Calculations on ordered Mg0.8Zn0.2Se (R3m, rhombohedral) (+3% axial strain in the [1-100] direction) with DFT-PBEsol yield a volume of 26 Å³/atom.

With DFT-PBEsol, we obtain for the Mg-Hf-Zr-Pt compound Mg2HfZrPt4 (P4/mmm, tetragonal) a calculated band gap of 0.0 eV.

With DFT-PBEsol, we obtain for ZnTeO4 (P2/c, monoclinic) (remark: doubtful) a hole conductivity effective mass (directional harmonic mean) of 1.687 mₑ.

With r²SCAN+D3(BJ), we obtain for SiTeS4 (P2/m, monoclinic) a volume of 21 Å³/atom.